PBEsol on r2SCAN+rVV10 geometries run on superlattice of alternating (110) layers of rock-salt MgO and ZnO, 3 and 1 cation planes in turn, stress-free, space group Pmmm, pseudocubic axes a ≤ b (remark: not checked against measurements) finished: mean Born effective charge Z*aa of Mg = 2.02 e, mean Born effective charge Z*bb of Mg = 2.02 e, ⟨Z*cc⟩ of Mg = 1.98 e, mean Born effective charge Z*aa of Zn = 2.18 e, mean Born effective charge Z*bb of Zn = 2.18 e, ⟨Z*cc⟩ of Zn = 2.35 e